| compound | symmetry | functional | remark | ΔE_mix vs. P-3m1 In3Bi2 and P-3m1 In3Pt2 [meV/atom] |
|---|---|---|---|---|
| In3BiPt | Cm | PET-OMat-S (machine-learned potential) | doubtful: the cell and its end members may not have kept one structure | -2.697 |
| Bi3In6Pt | Cm | HSE06 hybrid DFT | doubtful: the cell and its end members may not have kept one structure | 33.97 |